Calculated properties

crystal & space group & system & theory & remark & result \\
\hline
Pd-Ni compound PdNi & - & thin film exposing the (11$\bar{2}$0) face, thickness ~8 Å, Pt replacing the outermost Pd atoms & HSE03 & - & density of states within about 0.2 eV of the Fermi level 0.284 states/eV per atom; spin polarisation near the Fermi level -28.58 %; largest spin moment on one atom 1.294 μB \\
cesium mercury thallium chloride CsHgTlCl$_{6}$ & P312 & (11$\bar{2}$0)-oriented surface, t$_{film}$ = 3.4 Å & DFT-HSE06 & - & calculated band gap 4.47 eV \\
palladium indium antimonide Pd$_{14}$InSb & P4/mmm & neutral antimony antisite on the palladium site (SbPd) (site 2 of 5), 32-atom host supercell & DFT-r2SCAN & - & density of states within about 0.4 eV of the Fermi level 0.820 states/eV per atom \\
Sb2Te2O7 & C2/m & - & DFT-PBEsol & doubtful: two programs disagree under PBEsol & hole mass (harmonic mean over directions) 1.775 m_e \\
(311)-oriented L12-ordered CrPt$_{3}$ surface & - & t$_{film}$ = 4.7 Å & DFT-PBEsol & - & density of states within about 0.2 eV of the Fermi level 1.149 states/eV per atom; spin polarisation near the Fermi level 49.51 % \\
TaTiNb4Ge4 & P4/m & - & rMS-RPBEl & - & reflectance at 589 nm 52.82 %; refractive index at 589 nm 3.039; extinction coefficient at 589 nm 3.074; refractive index at 193 nm 2.308; extinction coefficient at 193 nm 2.923 \\
yttrium scandium nitride Y$_{3}$Sc$_{4}$N$_{7}$ & Immm & sulfur dopant on a nitrogen site (SN) (site 3 of 4), 1 out of 14 & DFT-HSE06 & - & calculated widest gap near the Fermi level 0.999 eV; calculated gap between filled and empty levels 0.000 eV \\
Mn-Fe-Pd-Ni compound Mn$_{2}$FePd$_{3}$Ni$_{6}$ & Amm2 & neutral missing nickel atom (VNi) (next to 2 Fe, 2 Mn, 4 Ni and 4 Pd), 24-atom host supercell & DFT-r2SCAN & - & mean outward shift of the defect site's first shell of neighbours -0.007 Å; largest shift of a host atom 0.064 Å \\
(110)-oriented B1 Cu1 O2 surface & I$\bar{4}$2d & t$_{film}$ = 9.1 Å & HISS & - & calculated band gap 4.16 eV \\
NiGaSi2O6 & R3 & - & DFT-r2SCAN & - & volume 9.3 Å³/atom \\
(100)-oriented Al1 As1 Ga1 Sb1 surface & Pmm2 & t$_{film}$ = 10.5 Å & HISS & - & electron affinity 4.09 eV \\
Bi1 P1 Sc2 & R3m & - & DFT (LDA) & - & density of states within about 0.4 eV of the Fermi level 0.701 states/eV per atom \\
ordered SrS$_{0.25}$Se$_{0.75}$ & P2/c & neutral missing strontium atom (VSr) (next to 2 S and 4 Se), pure-element reservoirs, 32-atom supercell & MACE-MPA-0 (machine-learned potential) & - & formation energy 4.50 eV \\
Co-Pd compound Co$_{3}$Pd & P6$_{3}$/mmc & (10$\bar{1}$0)-oriented surface, t$_{film}$ = 8.9 Å & MACE-MPA-0 (machine-learned potential) & - & surface energy 1.78 J/m2 \\
RhPdNiAl & F-43m & (110) surface, 6.3 Å film & PBEsol+DMFT & - & largest lasting moment of a d shell in the paramagnet 0.845 μB; largest instantaneous moment of a d shell 1.133 μB; mass enhancement of the quasiparticles 6.680 \\
magnesium tin phosphide MgSnP & R$\bar{3}$m & - & rVV10 & - & density of states within about 0.2 eV of the Fermi level 0.037 states/eV per atom \\
Cr2AlB2 & Cmmm & (100) surface, 7.3 Å film & DFT-PBEsol & - & mean distance to the nearest neighbour 2.001 Å; distance between the film's outermost nuclei 5.833 Å; shortest distance between two atoms 1.722 Å \\
F2 Mg1 Mn1 O8 P2 V1 & P$\bar{1}$ & neutral missing oxygen atom (Va$_{\mathrm{O}}$) (site 3 of 4), pure-element reservoirs, 30-atom supercell & vdW-DF-cx & doubtful: it includes the strain energy of another functional's geometry & formation energy 4.15 eV \\
Mn2Sb2O7 & Fd-3m & - & DFT-PBEsol & not the ground state; doubtful: the moment doesn't fit the electron count, so bands are partly filled on this k-mesh & density of states within about 0.4 eV of the Fermi level 0.161 states/eV per atom; spin polarisation near the Fermi level 90.11 %; largest spin moment on one atom 4.365 μB \\
palladium gold silicide Pd$_{2}$AuSi$_{4}$ & R$\bar{3}$m & - & TM & - & calculated band gap 0.00 eV \\
Sc4GaC2Bi & P-6m2 & neutral Sc vacancy (site 1 of 2), 32-atom cell, from the pure elements & MACE-MPA-0 (machine-learned potential) & - & formation energy 3.83 eV \\
As1 Na1 Pb2 Rb1 Sb1 & Cm & - & PET-MAD-S 1.6 (machine-learned potential) & - & shear modulus (Hill average) 13.24 GPa; Young's modulus (Hill average) 33.13 GPa; highest zone-centre vibration of the computed cell 168.8 cm⁻¹; energy of mixing from RbNaPb2As2 and RbNaPb2Sb2 in the P3m1 structure 7.716 meV/atom; Poisson's ratio (Hill average) 0.251; longitudinal speed of sound in a polycrystal 2.616 km/s \\
(100)-oriented La2 Mg1 O6 Si1 surface & I4/m & t$_{film}$ = 8.0 Å & PBEsol+D3(BJ) & - & electron affinity 2.26 eV \\
Al1 As2 B4 P3 & R3m & - & DFT-HSE06 & - & calculated widest gap near the Fermi level 0.928 eV; calculated gap between filled and empty levels 0.928 eV \\